- Al3Ga3Te2SeS3 [P31m, No. 157]: rVV10 mh* (harmonic average over directions) 0.497 mₑ, Voigt–Reuss–Hill shear modulus 15.80 GPa, modulus of elasticity (Hill average) 40.32 GPa, highest phonon frequency at q = 0 for the cell used in the calculation 386.5 cm-1, excess enthalpy over a mechanical mixture of P3m1 GaAlTeS and P3m1 GaAlSeS -1.246 meV per atom, Poisson's ratio (Voigt–Reuss–Hill average) 0.276
- ScKFr2Br2Cl4 [I4/mmm, No. 139]: r2SCAN (remark: doubtful) mh* (harmonic average over directions) 1.991 mₑ
- AlGaCu2Se4 [I-42m, No. 121]: rMS-RPBEl mh* (harmonic average over directions) 0.215 mₑ
- CaSnTe2 [P4/mmm]: vdW-DF3-opt2 mh* (harmonic average over directions) 0.049 mₑ
- KTlS3 [Cmc21]: mTASK (remark: doubtful) mh* (harmonic average over directions) 1.483 mₑ
- Al4PAsSb2 [Cm]: TM mh* (harmonic average over directions) 0.242 mₑ
- ZnSiO3 [Amm2, No. 38]: PBEsol (remark: doubtful) mh* (harmonic average over directions) 1.806 mₑ
- LiAg3HfSe4 [P-43m]: r2SCAN mh* (harmonic average over directions) 0.632 mₑ
- Ca3SrN2F2 [R-3m, No. 166]: r2SCAN+D3(BJ)-ATM (remark: doubtful) mh* (harmonic average over directions) 2.019 mₑ
- Mg3MoP4 [Pmn21]: optB86b-vdW (remark: doubtful) mh* (harmonic average over directions) 0.758 mₑ
- MnReGa2Si2 [Imma]: PBEsol (remark: doubtful: the gap is so narrow that the bands may be inverted) mh* (harmonic average over directions) 1.023 mₑ
- SnAgCuBeTe4 [I-4, No. 82]: r2SCAN (remark: doubtful: the gap is so narrow that the bands may be inverted) mh* (harmonic average over directions) 0.174 mₑ
- Sc4SSe3Te2 [R3m, No. 160]: rVV10 mh* (harmonic average over directions) 0.413 mₑ, Voigt–Reuss–Hill shear modulus 19.11 GPa, modulus of elasticity (Hill average) 48.68 GPa, elastic stiffness coefficient c11 90.66 GPa, elastic stiffness coefficient c12 25.70 GPa
- CdPb4S5 [I4, No. 79]: LDA mh* (harmonic average over directions) 0.297 mₑ
- ZnHg2MgTe4 [Pmm2, No. 25]: r2SCAN mh* (harmonic average over directions) 0.160 mₑ, highest phonon frequency at q = 0 for the cell used in the calculation 249.6 cm-1
- Cu2NaKTeSe [C2/m, No. 12]: HLE17 mh* (harmonic average over directions) 0.310 mₑ